compound  space group  case  functional  remark  log10 D*(Na) at 400 K (value or upper limit, perfect crystal, universal-potential MD) [cm²/s]  decimal logarithm of the perfect-crystal sodium-ion conductivity at 400 K (universal-potential molecular dynamics, estimate or upper limit) [S/cm]
Na₃Ni₁₀O₂₀  P1̄  element: Na, temperature: 400, vacancies: 0  PET-OMat, by classical dynamics  an upper limit  -5.83  -1.29